DFT results

| formula | symmetry | system | theory | remark | result |
|---|---|---|---|---|---|
| MgZnO2 | Pmc21 | Al on Zn's site, an ordered alloy | r²SCAN | - | distance between Al and its nearest neighbor O in the +1 charge state 1.79 Å; off-centre displacement of the Al atom at charge +1 0.01 Å |
| bixbyite indium oxide | Ia-3 | Al_In defect, at the 8a Wyckoff position with 6 O nearest neighbours, average distance 2.18 Å | r²SCAN | this charge state isn't settled | distance between Al and its nearest neighbor O in the +2 charge state 1.84 Å; off-centre displacement of the Al atom at charge +2 0.22 Å |